DFT results

## monoclinic Pb$_{2}$SiGe$_{3}$ (space group Cm)
mBEEF results
electronic density of states near the Fermi level (within about 0.2 eV): 0.080 states/eV per atom

## CaCdSi (space group P63/mmc)
optB86b-vdW results
electronic density of states near the Fermi level (within about 0.2 eV): 0.162 states/eV per atom

## Pt2GaSi (space group P4/mmm)
r²SCAN results
electronic density of states near the Fermi level (within about 0.2 eV): 0.300 states/eV per atom
average Fermi velocity: 8.568 10⁵ m/s
orientationally averaged unscreened plasma frequency: 6.733 eV
intraband plasma frequency ω$_{p}$ (E ∥ ab): 6.949 eV
Drude ħω_p (c-axis component): 6.277 eV
(ρλ)_avg over directions: 10.27 10⁻¹⁶ Ω m²

## CrB-type tantalum monoboride, -0.75% uniaxial strain parallel to [001]
PBEsol results
electronic density of states near the Fermi level (within about 0.2 eV): 0.213 states/eV per atom
average Fermi velocity: 6.580 10⁵ m/s
total energy per atom referenced to zero strain: 1.004 meV atom⁻¹
σ (uniaxial, tension positive): -3.747 GPa

## TaW5 (space group Cmmm), -3.6% uniaxial strain along [001]
WC results
electronic density of states near the Fermi level (within about 0.2 eV): 0.372 states/eV per atom

## tetragonal V$_{4}$GaGe (space group P4/mmm), +2% isotropic strain within the (001) plane
AM05 results
electronic density of states near the Fermi level (within about 0.2 eV): 0.834 states/eV per atom
total energy per atom referenced to zero strain: 10.92 meV atom⁻¹
mean in-plane stress σ$_{∥}$ (positive = tensile): 6.420 GPa

## orthorhombic RuMo$_{3}$CN (space group Imm2)
r²SCAN results
electronic density of states near the Fermi level (within about 0.2 eV): 0.474 states/eV per atom
orientationally averaged unscreened plasma frequency: 3.418 eV
(ρλ)_avg over directions: 15.89 10⁻¹⁶ Ω m²

## cubic cobalt mononitride (CoN) (space group F-43m), under 3 GPa
HISS results
electronic density of states near the Fermi level (within about 0.2 eV): 0.605 states/eV per atom
average Fermi velocity: 5.741 10⁵ m/s

## tetragonal ScAsTe (space group P4/nmm)
HSE06 results
electronic density of states near the Fermi level (within about 0.2 eV): 0.271 states/eV per atom

## TaTiNb4Si4 (space group P4/m), +1% biaxial strain in the (001) plane
rVV10 results
electronic density of states near the Fermi level (within about 0.2 eV): 0.571 states/eV per atom

## orthorhombic Sr$_{2}$YScNi$_{4}$Zn$_{2}$ (space group C222)
HSE06 results
electronic density of states near the Fermi level (within about 0.2 eV): 0.498 states/eV per atom
modulus of rigidity (Hill average): 22.58 GPa
Hill-averaged Young's modulus: 60.59 GPa
Poisson's ratio (Hill): 0.342
longitudinal sound speed in the polycrystalline material: 4.116 km s⁻¹
transverse wave speed c$_{T}$ in a polycrystalline solid: 2.017 km s⁻¹

## tetragonal Pt$_{5}$Ni (space group P4/mmm)
OFR2 results
electronic density of states near the Fermi level (within about 0.2 eV): 1.518 states/eV per atom
electron spin polarization in an energy window around E$_{F}$: -3.36 %
maximum site-projected spin moment: 0.808 Bohr magnetons

## tetragonal In$_{4}$BiSb$_{2}$Se (space group I-42m), +1% isotropic strain within the (100) plane
r²SCAN results
electronic density of states near the Fermi level (within about 0.2 eV): 0.255 states/eV per atom
total energy per atom referenced to zero strain: 0.925 meV atom⁻¹
mean in-plane stress σ$_{∥}$ (positive = tensile): 0.408 GPa

## hexagonal MgZnAl (space group P-62m)
r²SCAN results
electronic density of states near the Fermi level (within about 0.2 eV): 0.322 states/eV per atom

## hexagonal Pd$_{2}$Ge, under biaxial strain of +3% in the (0001) plane, other dimensions fixed
HISS results
electronic density of states near the Fermi level (within about 0.2 eV): 0.186 states/eV per atom
total energy per atom referenced to zero strain: 30.17 meV atom⁻¹
mean in-plane stress σ$_{∥}$ (positive = tensile): 9.948 GPa

## tetragonal NbPd$_{2}$Pt (space group P4/mmm)
HISS results
electronic density of states near the Fermi level (within about 0.2 eV): 0.775 states/eV per atom
average Fermi velocity: 3.473 10⁵ m/s

## trigonal Ge$_{3}$C (space group P3m1), under biaxial strain of -2.4% in the (10-10) plane, other dimensions fixed
PBEsol results
electronic density of states near the Fermi level (within about 0.2 eV): 0.210 states/eV per atom
average Fermi velocity: 4.578 10⁵ m/s
orientationally averaged unscreened plasma frequency: 3.441 eV
total energy per atom referenced to zero strain: 15.64 meV atom⁻¹
mean in-plane stress σ$_{∥}$ (positive = tensile): -6.467 GPa

## Ta3Nb (space group Cmcm)
optB86b-vdW results
electronic density of states near the Fermi level (within about 0.2 eV): 1.353 states/eV per atom

## tetragonal ScLa$_{2}$Y (space group I-4m2)
mBEEF results
remark: doubtful: the average over energy may be far from the value at the Fermi level itself, and can even change the other way
electronic density of states near the Fermi level (within about 0.2 eV): 1.841 states/eV per atom

## Ti2Ru3RhAl2 (space group P4/mmm)
LDA results
electronic density of states near the Fermi level (within about 0.2 eV): 0.301 states/eV per atom

## hexagonal TiNbAl (space group P6$_{3}$/mmc), applied [11-20]–[1-100] shear of +1.2%
r²SCAN results
electronic density of states near the Fermi level (within about 0.2 eV): 0.423 states/eV per atom
total energy per atom referenced to zero strain: 0.650 meV atom⁻¹
shear stress: 1.030 GPa

## tetragonal CGe$_{2}$ (space group I4$_{1}$/amd)
vdW-DF-C09 results
electronic density of states near the Fermi level (within about 0.2 eV): 0.108 states/eV per atom

## tetragonal Nb$_{3}$Ga$_{2}$ (space group P4/mbm)
HSE06 results
electronic density of states near the Fermi level (within about 0.2 eV): 0.316 states/eV per atom

## TiPdAg2 (space group Pmmn)
r²SCAN results
electronic density of states near the Fermi level (within about 0.2 eV): 0.651 states/eV per atom